Computed values

According to r2SCAN, Cu4ICl3 in P-43m (-1% biaxial strain in the (111) plane) has a hole conductivity effective mass (directional harmonic mean) of 0.843 m_e, an elastic strain energy of 1.105 meV/atom and a half-trace of the in-plane stress tensor (compression negative) of -0.704 GPa.